Relaxed structures from a DFT study of these cases:
- an S vacancy with added 2 F near the interface of amorphous Al2O3 on monolayer MoS2
- an S vacancy near the interface of amorphous Al2O3 on monolayer MoS2

They can include metastable forms and reference structures, such as a clean host or a free molecule. Learned potentials proposed many of the starting structures, and made any amorphous part.

A periodic cell (Al60F2H8Mo16O94S31, charge -1, net moment 1 μB), relaxed in r2SCAN+rVV10:
211
Lattice="12.6898 0 0 0 10.9897 0 0 0 19.6064" pbc="T T T"
S 6.643 1.743 1.543
S 9.813 1.748 1.506
S 8.223 4.492 1.518
S 11.424 4.486 1.494
S 0.286 7.246 1.478
S 9.789 7.263 1.485
S 8.197 9.978 1.535
S 11.359 10.011 1.495
S 0.292 1.787 1.572
S 3.513 1.789 1.574
S 1.909 4.525 1.58
S 1.923 9.981 1.561
S 5.083 10.003 1.562
S 5.077 4.562 1.665
S 6.587 7.213 1.655
S 3.568 7.212 1.765
Mo 11.381 6.337 3.025
Mo 0.224 9.071 3.045
Mo 5.089 0.822 3.13
Mo 8.242 0.826 3.08
Mo 11.397 0.838 3.072
Mo 1.887 0.871 3.081
Mo 6.684 3.543 3.121
Mo 0.312 3.613 3.114
Mo 9.834 3.588 3.057
Mo 8.276 6.324 3.085
Mo 1.776 6.358 3.105
Mo 9.812 9.094 3.07
Mo 3.541 9.151 3.14
Mo 3.489 3.593 3.171
Mo 6.663 9.087 3.158
Mo 5.157 6.278 3.386
F 2.765 7.622 4.386
S 0.292 1.769 4.645
S 9.831 1.766 4.616
S 8.287 4.485 4.647
S 11.392 4.537 4.604
S 0.182 7.261 4.617
S 9.853 7.258 4.613
S 1.832 10.031 4.577
S 11.391 10.006 4.629
S 3.473 1.723 4.663
S 6.692 1.716 4.675
S 5.147 4.325 4.741
S 1.886 4.559 4.692
S 6.853 7.267 4.718
S 5.088 9.986 4.741
S 8.275 10.012 4.669
F 4.481 6.684 5.272
H 2.035 10.632 6.565
H 8.352 7.011 6.779
H 9.084 1.833 7.011
H 3.234 2.308 7.302
O 11.427 3.491 7.322
O 2.268 2.617 7.367
O 2.325 10.886 7.461
O 11.689 6.564 7.696
O 8.556 6.883 7.719
O 10.582 9.131 7.664
O 12.384 0.62 7.829
O 4.754 2.017 7.779
O 9.491 1.597 7.851
O 0.791 8.878 7.863
O 6.693 4.532 8.024
O 3.901 4.763 8.103
Al 12.043 4.873 8.11
O 1.111 5.324 8.067
Al 1.373 1.288 8.228
Al 11.276 2.005 8.15
Al 10.268 7.533 8.185
Al 12.036 9.853 8.215
Al 0.816 7.126 8.295
O 2.765 7.554 8.321
Al 5.293 3.584 8.394
O 4.592 9.87 8.441
Al 2.25 4.049 8.462
Al 2.561 9.355 8.459
Al 7.168 6.056 8.604
O 5.668 7.118 8.589
Al 5.202 0.588 8.684
Al 4.01 6.4 8.73
O 6.873 1.05 9.12
O 0.519 2.735 9.225
Al 8.594 1.381 9.392
Al 5.575 8.707 9.374
O 2.395 1.088 9.668
O 11.61 4.811 9.849
O 10.883 1.913 9.914
O 10.149 7.208 9.896
O 0.283 7.293 10.005
O 12.059 9.886 10.005
O 9.402 0.014 10.168
O 5.297 3.371 10.194
O 2.665 3.75 10.152
O 2.207 9.634 10.235
O 7.648 6.174 10.311
O 6.94 9.324 10.252
O 4.904 0.53 10.501
O 3.757 6.146 10.506
Al 1.659 2.375 10.648
O 8.062 2.551 10.633
Al 11.83 3.245 10.656
Al 11.574 6.382 10.744
Al 11.245 0.269 10.805
Al 3.173 0.127 10.947
Al 6.244 1.907 10.856
O 4.701 8.551 10.899
Al 0.622 8.834 10.902
Al 4.038 4.438 11.1
Al 8.281 10.08 11.1
Al 8.983 7.132 11.316
O 0.169 0.92 11.388
Al 3.47 7.533 11.627
O 0.538 3.236 11.837
Al 6.882 5.594 11.781
Al 5.677 9.93 11.754
O 9.222 8.816 11.857
O 7.104 0.158 12.004
O 10.607 3.51 12.021
O 2.652 1.658 12.139
Al 8.887 3.108 12.056
O 10.283 6.207 12.098
O 1.812 7.913 12.134
O 5.362 4.951 12.289
O 12.615 5.692 12.251
O 12.106 8.417 12.325
O 3.957 10.338 12.425
O 10.674 10.825 12.502
O 5.913 2.266 12.625
O 2.919 4.373 12.636
O 7.754 4.3 12.676
O 7.785 6.782 12.737
Al 0.788 1.535 12.907
Al 10.608 9.113 13.045
Al 1.05 4.423 13.093
Al 10.994 4.918 13.087
Al 0.509 7.16 13.135
O 8.864 1.796 13.203
O 6.257 9.006 13.194
O 4.06 7.118 13.313
Al 7.128 1.233 13.623
Al 3.252 2.695 13.617
Al 10.362 1.046 13.713
Al 6.128 3.804 13.693
O 1.455 0.025 13.776
Al 3.192 10.809 13.876
Al 3.437 5.583 14.014
O 12.043 1.546 14.084
O 1.523 2.847 14.137
Al 8.161 5.714 14.1
O 1.605 5.869 14.145
Al 4.961 8.378 14.174
O 12.229 4.336 14.309
O 9.687 4.78 14.308
O 4.378 3.875 14.492
O 9.506 8.637 14.474
O 3.787 1.281 14.659
O 12.14 7.139 14.669
O 6.921 2.604 14.824
O 6.606 5.241 14.8
Al 7.538 9.129 14.764
O 6.994 10.892 14.81
O 3.717 9.486 14.938
O 11.745 9.744 14.902
Al 0.313 10.925 15.097
O 9.816 0.427 15.219
Al 12.641 2.816 15.389
O 6.077 8.232 15.51
Al 0.104 5.629 15.669
O 8.516 6.555 15.714
O 3.7 5.874 15.804
Al 10.178 7.119 15.76
Al 9.959 4.333 16.037
Al 12.59 8.361 16
Al 10.081 9.791 16.031
O 1.21 9.595 16.141
O 10.852 2.806 16.234
O 0.555 1.274 16.255
Al 4.452 4.33 16.27
Al 4.13 1.421 16.412
O 11.056 5.659 16.4
O 8.295 9.611 16.436
O 0.725 4.101 16.486
Al 2.929 9.517 16.516
Al 7.069 2.74 16.591
Al 7.143 5.497 16.589
O 1.014 6.982 16.628
Al 7.115 0.007 16.657
Al 9.902 1.383 16.694
O 3.396 2.992 16.816
O 8.385 4.118 16.778
O 10.945 8.337 16.77
O 5.785 1.305 16.884
O 5.953 4.078 17.044
O 8.209 1.428 17.15
Al 2.694 6.611 17.111
O 3.051 0.191 17.203
Al 5.624 8.066 17.204
O 3.691 8.133 17.326
O 10.624 10.969 17.477
Al 2.019 3.807 17.629
Al 1.407 0.788 17.694
O 6.378 6.635 17.674
O 5.998 9.775 17.706
H 11.393 10.812 18.063
O 2.718 5.265 18.178
H 5.535 10.188 18.445
O 1.574 2.354 18.573
O 0.371 10.748 18.591
H 1.043 2.366 19.397
H 0.645 10.255 19.37

A periodic cell (Al60F2H8Mo16O94S31), relaxed in r2SCAN+rVV10:
211
Lattice="12.6898 0 0 0 10.9897 0 0 0 19.6064" pbc="T T T"
S 6.66 1.641 1.533
S 9.839 1.666 1.49
S 8.259 4.4 1.502
S 11.467 4.413 1.485
S 0.357 7.162 1.457
S 9.835 7.178 1.461
S 1.967 9.946 1.516
S 8.214 9.887 1.52
S 11.396 9.936 1.474
S 0.322 1.731 1.571
S 3.538 1.717 1.567
S 1.949 4.465 1.593
S 6.628 7.122 1.635
S 5.059 9.885 1.586
S 5.114 4.465 1.652
S 3.621 7.111 1.762
Mo 9.87 3.505 3.044
Mo 11.43 6.27 3.008
Mo 0.301 9.021 3.007
Mo 9.845 9.003 3.046
Mo 5.093 0.733 3.124
Mo 8.268 0.735 3.065
Mo 1.911 0.801 3.077
Mo 11.426 0.765 3.054
Mo 6.717 3.446 3.108
Mo 0.343 3.553 3.117
Mo 8.322 6.237 3.066
Mo 1.849 6.313 3.108
Mo 3.436 9.035 3.133
Mo 6.682 8.986 3.146
Mo 3.523 3.515 3.17
Mo 5.212 6.179 3.376
F 2.86 7.535 4.431
S 0.31 1.703 4.639
S 9.859 1.68 4.603
S 8.323 4.396 4.633
S 11.421 4.474 4.598
S 0.237 7.211 4.597
S 9.899 7.178 4.596
S 8.301 9.919 4.65
S 11.431 9.922 4.595
S 1.82 9.972 4.588
S 3.497 1.648 4.669
S 6.715 1.615 4.662
S 5.193 4.227 4.733
S 1.926 4.501 4.688
S 6.906 7.178 4.7
S 5.059 9.875 4.692
F 4.561 6.58 5.257
H 1.949 10.612 6.598
H 8.333 7.031 6.786
H 9.106 2.042 7.086
H 3.244 2.327 7.312
O 11.42 3.518 7.319
O 2.271 2.634 7.355
O 2.318 10.898 7.448
O 10.579 9.151 7.643
O 11.68 6.589 7.684
O 8.546 6.903 7.722
O 12.384 0.64 7.825
O 4.747 2.033 7.772
O 9.502 1.662 7.876
O 0.786 8.901 7.852
O 6.681 4.551 8.016
O 3.887 4.778 8.108
Al 12.035 4.902 8.11
O 1.104 5.345 8.058
Al 1.377 1.305 8.224
Al 11.308 2.044 8.188
Al 10.26 7.559 8.185
Al 12.028 9.874 8.214
Al 0.814 7.15 8.296
O 2.76 7.573 8.315
Al 5.282 3.601 8.4
O 4.579 9.889 8.443
Al 2.232 4.06 8.469
Al 2.565 9.375 8.467
Al 7.155 6.073 8.61
O 5.655 7.136 8.591
Al 5.191 0.609 8.695
Al 3.997 6.414 8.741
O 6.861 1.076 9.122
O 0.513 2.752 9.202
Al 8.578 1.41 9.397
Al 5.564 8.725 9.381
O 2.397 1.107 9.663
O 11.601 4.845 9.847
O 10.909 1.936 9.949
O 10.139 7.238 9.895
O 0.277 7.32 10.001
O 12.05 9.905 10.001
O 9.398 0.046 10.164
O 5.28 3.386 10.197
O 2.643 3.762 10.16
O 2.201 9.654 10.236
O 7.639 6.192 10.314
O 6.929 9.349 10.25
O 4.895 0.546 10.508
O 3.739 6.163 10.511
Al 1.635 2.379 10.649
O 8.051 2.578 10.64
Al 11.803 3.298 10.682
Al 11.565 6.42 10.748
Al 11.255 0.291 10.814
Al 6.233 1.927 10.865
O 4.693 8.568 10.906
Al 0.617 8.86 10.903
Al 3.162 0.147 10.956
Al 4.02 4.454 11.105
Al 8.27 10.111 11.092
Al 8.967 7.157 11.314
O 0.203 0.907 11.394
Al 3.461 7.551 11.635
O 0.517 3.245 11.839
Al 6.869 5.619 11.786
Al 5.668 9.952 11.76
O 9.204 8.844 11.851
O 7.094 0.184 12.005
O 10.585 3.554 12.033
O 2.644 1.675 12.147
Al 8.87 3.135 12.067
O 10.275 6.248 12.102
O 1.802 7.937 12.138
O 12.605 5.714 12.249
O 5.349 4.971 12.288
O 12.093 8.436 12.317
O 3.946 10.355 12.434
O 10.674 10.845 12.504
O 5.903 2.289 12.633
O 2.903 4.394 12.641
O 7.74 4.327 12.689
O 7.771 6.809 12.74
Al 0.79 1.544 12.918
Al 10.588 9.126 13.027
Al 1.035 4.441 13.092
Al 10.978 4.96 13.097
Al 0.5 7.183 13.133
O 8.857 1.819 13.21
O 6.245 9.031 13.204
O 4.048 7.135 13.325
Al 7.118 1.259 13.628
Al 3.243 2.716 13.619
Al 10.355 1.066 13.715
Al 6.119 3.83 13.694
O 1.452 0.042 13.811
Al 3.188 10.832 13.887
Al 3.418 5.604 14.024
O 12.039 1.562 14.091
O 1.512 2.869 14.14
Al 8.142 5.749 14.109
O 1.589 5.889 14.151
Al 4.947 8.399 14.181
O 12.216 4.363 14.309
O 9.674 4.826 14.317
O 4.369 3.899 14.49
O 9.509 8.665 14.476
O 3.781 1.306 14.67
O 12.133 7.17 14.668
O 6.912 2.632 14.831
O 6.59 5.269 14.813
Al 7.525 9.154 14.769
O 6.987 10.918 14.816
O 3.689 9.498 14.948
O 11.754 9.77 14.924
Al 0.293 10.974 15.116
O 9.815 0.449 15.225
Al 12.632 2.852 15.389
O 6.063 8.255 15.518
Al 0.101 5.663 15.664
O 8.499 6.594 15.723
O 3.68 5.884 15.825
Al 10.166 7.15 15.765
Al 9.953 4.368 16.04
Al 12.579 8.396 15.994
Al 10.075 9.817 16.034
O 10.845 2.839 16.232
O 0.547 1.319 16.269
Al 4.465 4.35 16.257
O 1.178 9.658 16.25
Al 4.126 1.454 16.421
O 11.052 5.694 16.404
O 8.29 9.637 16.441
O 0.719 4.136 16.482
Al 2.921 9.542 16.531
Al 7.066 2.772 16.597
Al 7.138 5.531 16.602
O 1.011 7.026 16.622
Al 7.112 0.036 16.659
Al 9.892 1.419 16.689
O 3.398 3.03 16.828
O 8.382 4.152 16.787
O 10.939 8.367 16.782
O 5.78 1.333 16.897
O 5.952 4.107 17.061
Al 2.68 6.633 17.127
O 3.057 0.217 17.22
O 8.204 1.458 17.154
Al 5.617 8.094 17.212
O 3.682 8.158 17.346
O 10.619 0.023 17.489
Al 2.01 3.838 17.627
Al 1.401 0.797 17.692
O 6.374 6.668 17.695
O 5.995 9.806 17.712
H 11.382 10.902 18.084
O 2.657 5.307 18.222
H 5.466 10.254 18.382
O 1.564 2.375 18.568
O 0.395 10.858 18.745
H 0.509 9.915 18.871
H 1.033 2.389 19.388

A periodic cell (Al60F2H8Mo16O94S31), relaxed in r2SCAN+rVV10:
211
Lattice="12.6898 0 0 0 10.9897 0 0 0 19.6064" pbc="T T T"
S 3.516 1.845 1.541
S 6.676 1.838 1.543
S 1.89 4.584 1.547
S 5.11 4.592 1.522
S 8.264 4.575 1.55
S 0.34 7.304 1.511
S 3.51 7.325 1.494
S 6.675 7.303 1.528
S 9.842 7.322 1.545
S 1.963 10.079 1.534
S 5.07 10.08 1.528
S 8.256 10.065 1.542
S 0.307 1.846 1.61
S 9.848 1.828 1.554
S 11.441 4.572 1.552
S 11.418 10.066 1.553
Mo 1.928 0.919 3.098
Mo 5.093 0.916 3.099
Mo 8.252 0.909 3.099
Mo 11.431 0.901 3.12
Mo 0.332 3.681 3.146
Mo 3.509 3.693 3.089
Mo 6.672 3.669 3.111
Mo 9.851 3.669 3.112
Mo 1.931 6.416 3.054
Mo 5.082 6.41 3.06
Mo 8.256 6.405 3.107
Mo 11.444 6.412 3.092
Mo 0.353 9.146 3.07
Mo 3.51 9.145 3.072
Mo 6.654 9.147 3.088
Mo 9.843 9.15 3.11
F 3.507 7.31 4.277
S 3.513 1.847 4.644
S 0.377 7.323 4.633
S 6.631 7.322 4.648
S 1.933 10.051 4.615
S 5.063 10.054 4.645
S 0.341 1.824 4.681
S 6.67 1.829 4.666
S 9.841 1.829 4.652
S 1.945 4.631 4.662
S 5.077 4.617 4.653
S 8.26 4.577 4.674
S 11.427 4.608 4.669
S 9.856 7.322 4.657
S 11.455 10.047 4.66
S 8.241 10.061 4.661
F 3.32 8.722 6.601
H 8.244 7.044 6.796
H 8.95 1.517 6.994
H 3.042 10.962 6.992
O 11.45 3.292 7.234
H 3.318 2.176 7.424
O 2.334 2.428 7.479
O 2.307 10.761 7.578
O 11.564 6.33 7.68
O 8.482 6.834 7.709
O 0.578 8.615 7.678
O 10.509 9.005 7.678
O 12.399 0.485 7.846
O 9.473 1.384 7.786
O 4.864 1.959 7.762
O 6.677 4.491 7.944
Al 11.22 1.815 8.042
O 1 5.081 8.04
Al 2.314 8.963 7.996
O 5.377 9.94 8.044
Al 11.956 4.645 8.143
O 3.87 4.664 8.102
Al 10.21 7.394 8.182
Al 11.976 9.724 8.205
Al 0.679 6.871 8.277
Al 1.386 1.139 8.392
Al 5.304 3.543 8.408
O 2.518 7.185 8.361
Al 2.212 3.901 8.52
O 5.623 7.049 8.539
Al 5.551 0.572 8.597
Al 7.116 5.989 8.61
Al 3.964 6.31 8.736
O 7.062 1.202 9.2
Al 5.73 8.713 9.192
O 0.637 2.617 9.319
Al 8.811 1.454 9.489
O 10.783 1.863 9.787
O 2.331 0.874 9.904
O 11.577 4.579 9.883
O 10.089 7.068 9.882
O 2.115 9.323 9.87
O 0.128 7.147 9.957
O 12.081 9.856 10.002
O 5.387 3.386 10.21
O 2.783 3.67 10.188
O 9.427 10.934 10.2
O 4.986 0.351 10.339
O 7.591 6.133 10.313
O 6.981 9.192 10.328
O 3.854 6.128 10.523
Al 3.319 10.532 10.524
O 4.533 8.728 10.566
O 8.204 2.633 10.694
Al 11.92 2.97 10.726
Al 11.489 6.177 10.719
Al 11.169 0.18 10.825
Al 1.842 2.32 10.784
Al 0.582 8.677 10.793
Al 6.407 1.955 10.853
Al 4.098 4.428 11.144
Al 8.299 10.027 11.132
Al 8.956 7.092 11.317
O 12.554 1.156 11.444
Al 3.463 7.585 11.501
Al 5.699 10.001 11.601
Al 6.868 5.59 11.806
O 7.139 0.207 11.934
O 0.651 3.274 11.881
O 9.268 8.763 11.862
O 1.78 7.871 12.006
O 10.691 3.392 12.123
O 10.206 6.069 12.068
Al 8.943 3.157 12.155
O 5.362 4.952 12.35
O 12.566 5.683 12.268
O 12.105 8.425 12.324
O 3.848 10.261 12.259
O 2.62 1.717 12.37
O 10.623 10.805 12.549
O 5.969 2.282 12.606
O 7.758 4.326 12.725
O 2.918 4.442 12.671
O 7.756 6.803 12.746
Al 0.724 1.637 12.955
Al 1.052 4.487 13.13
Al 10.997 4.878 13.117
Al 0.486 7.175 13.107
O 6.202 9.095 13.069
Al 10.618 9.1 13.076
O 4.051 7.22 13.209
O 8.848 1.814 13.26
Al 3.102 0.041 13.617
Al 7.128 1.257 13.618
Al 10.35 1.066 13.73
Al 3.186 2.799 13.723
Al 6.122 3.809 13.717
O 1.343 0.075 13.753
Al 3.446 5.695 13.964
Al 4.878 8.555 14.05
Al 8.147 5.724 14.106
O 1.599 5.978 14.119
O 12.005 1.6 14.155
O 1.475 2.958 14.259
O 9.672 4.778 14.338
O 12.216 4.404 14.375
O 4.39 3.913 14.512
O 9.48 8.661 14.492
O 3.761 1.339 14.654
O 12.081 7.175 14.672
Al 7.518 9.149 14.743
O 6.899 2.615 14.85
O 6.597 5.255 14.826
O 3.623 9.648 14.778
O 6.986 10.907 14.785
O 11.717 9.778 14.906
Al 0.249 0.018 15.104
O 9.809 0.461 15.255
O 6.001 8.303 15.395
Al 12.618 2.887 15.451
Al 0.04 5.687 15.71
O 8.495 6.586 15.717
O 3.684 5.934 15.768
Al 10.152 7.166 15.765
Al 12.553 8.421 15.97
Al 10.041 9.827 16.048
Al 9.928 4.377 16.076
O 1.142 9.691 16.215
O 0.521 1.331 16.295
O 10.829 2.86 16.3
Al 4.452 4.397 16.255
Al 4.112 1.478 16.384
O 11.011 5.715 16.446
Al 2.899 9.62 16.37
O 8.256 9.633 16.44
Al 7.09 0.046 16.633
Al 7.04 2.782 16.612
O 0.676 4.183 16.561
Al 7.119 5.541 16.592
O 0.977 7.053 16.616
Al 9.873 1.432 16.714
O 3.385 3.059 16.817
O 8.356 4.161 16.823
O 10.922 8.389 16.787
O 5.758 1.342 16.893
O 5.928 4.126 17.079
Al 2.669 6.685 17.053
Al 5.566 8.13 17.089
O 3.05 0.241 17.188
O 8.179 1.461 17.166
O 3.649 8.228 17.206
O 10.583 0.031 17.531
Al 2.02 3.876 17.628
O 6.321 6.718 17.622
Al 1.413 0.817 17.691
O 5.956 9.821 17.653
H 11.364 10.922 18.101
O 2.704 5.359 18.167
H 5.324 10.302 18.198
O 1.588 2.402 18.582
H 0.505 9.925 18.797
O 0.429 10.881 18.777
H 0.991 2.426 19.351

A periodic cell (Al60F2H8Mo16O94S31, charge +1, net moment 1 μB), relaxed in r2SCAN+rVV10:
211
Lattice="12.6898 0 0 0 10.9897 0 0 0 19.6064" pbc="T T T"
S 6.651 1.587 1.534
S 9.831 1.615 1.49
S 8.249 4.346 1.506
S 11.455 4.359 1.486
S 0.339 7.108 1.459
S 9.827 7.125 1.46
S 8.21 9.84 1.515
S 1.95 9.898 1.517
S 11.388 9.887 1.47
S 0.311 1.678 1.57
S 3.526 1.658 1.567
S 1.939 4.412 1.594
S 6.623 7.07 1.639
S 5.048 9.832 1.583
S 5.104 4.408 1.661
S 3.601 7.061 1.764
Mo 9.859 3.453 3.044
Mo 11.415 6.213 3.008
Mo 0.289 8.968 3.003
Mo 9.837 8.953 3.041
Mo 1.897 0.749 3.078
Mo 5.082 0.676 3.123
Mo 8.26 0.684 3.064
Mo 11.416 0.713 3.054
Mo 6.707 3.391 3.109
Mo 0.335 3.501 3.117
Mo 8.316 6.186 3.064
Mo 1.832 6.26 3.105
Mo 6.679 8.936 3.138
Mo 3.421 8.984 3.129
Mo 3.514 3.454 3.17
Mo 5.194 6.135 3.377
F 2.855 7.476 4.425
S 9.851 1.627 4.604
S 0.299 1.652 4.639
S 8.313 4.345 4.634
S 11.41 4.418 4.598
S 9.89 7.13 4.594
S 0.223 7.159 4.591
S 1.808 9.916 4.583
S 8.296 9.869 4.644
S 11.42 9.869 4.591
S 3.486 1.591 4.666
S 6.706 1.559 4.661
S 5.18 4.169 4.728
S 1.915 4.449 4.684
S 6.904 7.136 4.691
S 5.05 9.818 4.685
F 4.568 6.527 5.239
H 1.9 10.584 6.612
H 8.342 7.032 6.79
H 9.172 2.246 7.175
H 3.275 2.342 7.304
O 2.297 2.645 7.328
O 11.42 3.547 7.312
O 2.331 10.9 7.419
O 10.588 9.171 7.642
O 11.682 6.612 7.674
O 8.553 6.915 7.727
O 12.402 0.654 7.813
O 4.76 2.045 7.754
O 0.796 8.918 7.838
O 9.535 1.724 7.897
O 6.686 4.566 8.006
O 1.108 5.363 8.045
O 3.889 4.789 8.102
Al 12.039 4.928 8.11
Al 1.403 1.315 8.198
Al 11.369 2.084 8.223
Al 10.265 7.575 8.192
Al 12.044 9.895 8.211
Al 0.829 7.168 8.295
O 2.768 7.587 8.307
Al 5.287 3.614 8.398
O 4.584 9.901 8.441
Al 2.23 4.066 8.457
Al 2.587 9.39 8.468
Al 7.159 6.084 8.619
O 5.659 7.147 8.59
Al 5.2 0.624 8.693
Al 4 6.423 8.745
O 6.868 1.094 9.114
O 0.521 2.76 9.152
Al 8.581 1.435 9.393
Al 5.571 8.736 9.385
O 2.406 1.119 9.646
O 11.602 4.873 9.846
O 10.141 7.265 9.899
O 10.945 1.96 9.982
O 0.281 7.341 9.993
O 12.059 9.925 9.997
O 9.407 0.071 10.157
O 5.276 3.394 10.19
O 2.631 3.77 10.152
O 6.937 9.364 10.249
O 2.208 9.67 10.23
O 7.642 6.206 10.32
O 4.899 0.564 10.502
O 3.736 6.172 10.509
Al 1.619 2.381 10.631
O 8.051 2.596 10.643
Al 11.769 3.351 10.718
Al 11.259 0.307 10.818
Al 11.568 6.453 10.757
Al 6.234 1.939 10.869
O 4.699 8.576 10.908
Al 0.63 8.874 10.905
Al 3.169 0.167 10.954
Al 4.013 4.461 11.101
Al 8.277 10.134 11.089
Al 8.964 7.182 11.323
O 0.232 0.903 11.385
Al 3.468 7.557 11.639
O 0.504 3.247 11.827
Al 6.865 5.638 11.792
Al 5.673 9.962 11.765
O 9.208 8.869 11.857
O 7.095 0.2 12.003
O 2.642 1.687 12.137
Al 8.857 3.154 12.078
O 10.565 3.594 12.05
O 10.279 6.283 12.109
O 1.809 7.95 12.135
O 12.606 5.724 12.244
O 5.346 4.981 12.282
O 12.098 8.445 12.309
O 3.952 10.373 12.431
O 10.684 10.862 12.503
O 5.902 2.303 12.634
O 2.898 4.402 12.636
O 7.733 4.348 12.703
O 7.767 6.829 12.746
Al 0.803 1.547 12.919
Al 10.598 9.14 13.035
Al 1.032 4.449 13.088
Al 10.971 4.997 13.112
Al 0.507 7.193 13.13
O 8.856 1.833 13.216
O 6.244 9.044 13.212
O 4.049 7.141 13.329
Al 7.115 1.272 13.632
Al 3.244 2.727 13.611
Al 10.354 1.078 13.715
Al 6.117 3.845 13.694
O 1.456 0.049 13.814
Al 3.194 10.84 13.887
Al 3.413 5.612 14.027
O 12.042 1.57 14.084
O 1.51 2.878 14.131
Al 8.129 5.774 14.123
O 1.588 5.898 14.148
Al 4.947 8.404 14.186
O 12.212 4.376 14.307
O 9.669 4.865 14.329
O 4.366 3.912 14.486
O 9.508 8.675 14.482
O 3.781 1.319 14.666
O 12.135 7.179 14.661
O 6.907 2.648 14.835
O 6.578 5.286 14.826
Al 7.522 9.165 14.772
O 6.987 10.932 14.818
O 3.684 9.503 14.948
O 11.756 9.776 14.909
Al 0.287 0 15.11
O 9.821 0.459 15.226
Al 12.629 2.865 15.385
O 6.062 8.263 15.524
Al 0.1 5.676 15.663
O 8.486 6.617 15.741
O 3.672 5.887 15.836
Al 10.156 7.163 15.774
Al 9.952 4.385 16.046
Al 12.577 8.406 15.985
Al 10.071 9.827 16.033
O 10.842 2.854 16.227
Al 4.476 4.358 16.248
O 0.539 1.331 16.268
O 1.166 9.68 16.27
Al 4.127 1.469 16.416
O 11.052 5.712 16.41
O 8.289 9.652 16.447
O 0.719 4.148 16.478
Al 2.914 9.551 16.53
Al 7.067 2.789 16.6
Al 7.135 5.549 16.616
O 1.011 7.042 16.619
Al 7.112 0.052 16.66
Al 9.891 1.435 16.685
O 3.403 3.047 16.832
O 8.382 4.169 16.796
O 10.941 8.384 16.782
O 5.779 1.347 16.902
O 5.953 4.123 17.074
Al 2.675 6.642 17.134
O 3.061 0.229 17.217
O 8.205 1.474 17.157
Al 5.614 8.111 17.216
O 3.677 8.17 17.354
O 10.619 0.042 17.494
Al 2.01 3.852 17.62
Al 1.401 0.801 17.683
O 6.372 6.688 17.716
O 5.994 9.824 17.718
H 11.372 10.929 18.098
O 2.627 5.324 18.246
H 5.414 10.299 18.323
O 1.565 2.383 18.567
H 0.469 9.9 18.742
O 0.435 10.858 18.779
H 0.997 2.41 19.356
